DFT results

cubic Cu (Fm-3m, #225), Bi solute atom at the (111) surface, (332) vicinal, no reconstruction, step B (close-packed, triangular microfacet), 11.7 Å terraces, Bi_ad on the terrace (fcc hollow), 1 Bi/7.6 Å of step by GGA-PBEsol (remark: not checked against measurements; on a coarse k-mesh) -> energy above the most favorable adatom position on the terrace 0.02 eV